Simulation summary

Crystal, Theory, Rsh [Ω/sq], Active surface doping concentration [10¹⁹ cm⁻³]
"35 nm of Si with 2.35×10²⁰ cm⁻³ P on 7×10¹⁷ cm⁻³ B, after 0.001 s at 1220 °C", VASP (r2SCAN) with the Fermi model, 170, 21.9